[HSE] bixbyite In2O3, Ag on the In site (Ag_{In}), charge -1, spin 1/2, on the In site with 6 O at a mean 2.19 Å, about C2 symmetry, nucleus: In with 6 O at 2.09 to 2.22 Å, 3.43 Å from the atom with the most spin, mean of 2 alike (remark: the isotropic part lacks core polarization): principal ¹¹⁵In hyperfine value (smallest in size) = -17.2 MHz, principal ¹¹⁵In hyperfine value (middle in size) = -18.0 MHz, principal ¹¹⁵In hyperfine value (largest in size) = -18.6 MHz
[HSE] ZnGaInO4 [P2/m, monoclinic], pair made of W on the In site and a Ga vacancy defect (W_{In}–Vac_{Ga}), Ga and Zn ordered in rows, charge -1, spin 1/2, on the In site with 6 O at a mean 2.19 Å, about C1 symmetry, nucleus: In with 6 O at 2.13 to 2.31 Å, 3.34 Å from the atom with the most spin (remark: sensitive to the k-mesh; the isotropic part lacks core polarization): principal ¹¹⁵In hyperfine value (smallest in size) = 344 MHz, principal ¹¹⁵In hyperfine value (middle in size) = 345 MHz, principal ¹¹⁵In hyperfine value (largest in size) = 360 MHz